First-principles data

- InN6Y5 [P2/m, #10], biaxially strained by +0.8% in the (010) plane: r2SCAN lowest ω_opt(Γ) (< 0 if imaginary) 81.23 cm-1